Computed values

At the RPBE on rescaled r2SCAN geometries level, the V_Ru–Ar complex in ruthenium monosilicide (Pm-3m) (Ar coordination: 8 Si + 6 Ru) (remark: not checked against measurements; the small cell strains the interstitial, raising its energy) shows a binding energy of interstitial argon to the vacancy excluding ZPE (positive for attraction) of 4.76 eV and an energy released when the vacancy captures an interstitial Ar atom (positive if exothermic, with r²SCAN zero-point correction) of 4.77 eV.

According to PBEsol on rescaled r2SCAN geometries, the V_Si–Ar complex in trinickel silicide (Pm-3m) (Ar coordinated by 12 Ni) (remark: not checked against measurements; the lowest interstitial has a host atom off its site, which may take a high barrier to reach; in the undisturbed crystal it would dissolve less, bind to vacancies more strongly and perhaps move faster; the small cell strains the interstitial, raising its energy) has a binding energy of interstitial argon to the vacancy excluding ZPE (positive for attraction) of 6.75 eV and an energy released when the vacancy captures an interstitial Ar atom (positive if exothermic, with r²SCAN zero-point correction) of 6.75 eV.

According to RPBE on rescaled r2SCAN geometries, the V_Si–Ar complex in trimolybdenum silicide (Pm-3n) (Ar coordinated by 12 Mo) (remark: not checked against measurements; the small cell strains the interstitial, raising its energy) has a binding energy of interstitial argon to the vacancy excluding ZPE (positive for attraction) of 6.36 eV and an energy released when the vacancy captures an interstitial Ar atom (positive if exothermic, with r²SCAN zero-point correction) of 6.41 eV.

According to PBEsol on rescaled r2SCAN geometries, the V_Al–Ar complex in cobalt aluminide (Pm-3m) (Ar coordination: 8 Co + 6 Al) (remark: not checked against measurements; run without spin, though r2SCAN would give the crystal moments; the small cell strains the interstitial, raising its energy) has a binding energy of interstitial argon to the vacancy excluding ZPE (positive for attraction) of 6.70 eV and an energy released when the vacancy captures an interstitial Ar atom (positive if exothermic, with r²SCAN zero-point correction) of 6.73 eV.

According to PBEsol on rescaled r2SCAN geometries, Ar trapped at a vacancy of Al in IrAl (Pm-3m) (Ar next to 8 Ir and 6 Al) (remark: not checked against measurements; the real crystal is probably full of vacancies, unlike this ideal one; the small cell strains the interstitial, raising its energy) has a binding energy of interstitial argon to the vacancy excluding ZPE (positive for attraction) of 7.36 eV and an energy released when the vacancy captures an interstitial Ar atom (positive if exothermic, with r²SCAN zero-point correction) of 7.37 eV.